First-principles data

At the PET-OMat-S (machine-learned potential) level, Ag1 Bi2 Na1 P4 Se12 [P1] (remark: doubtful: the cell and its end members may not have kept one structure) shows an energy of mixing from NaP2BiSe6 and AgP2BiSe6 in the P21 structure of 1.361 meV/atom.